Calculated properties

When the second transition state in the aqueous cleavage of the Sc-O bond of Sc(OH)2(H2O)-OSi(OH)3 (a cluster model of a silicate of Sc) by H2O2 (keeping its O-O bond) (3 further explicit waters, etchant at 1 mol/L, a path on which the metal first binds the new group; at this point: 2 H transfers) is calculated with B3LYP-D4/C-PCM, the interatomic distance r(Sc-O) for the bond to the departing group is 2.051 angstrom and the imag. freq. (abs. value) is 1209 cm^-1.